DFT results

Q: What does GGA-PBE give for monoclinic lutetium indium gallium oxide LuInGa2O6 (Cm) (remark: doubtful)?
A: The orientationally averaged effective hole mass (harmonic average) is 2.364 m₀.

Q: What does GGA-PBE give for tetragonal Ge2NbO8Sc (I-4) (+2% uniaxial deformation along [001], cell otherwise fixed) (remark: doubtful)?
A: The orientationally averaged effective hole mass (harmonic average) is 1.552 m₀.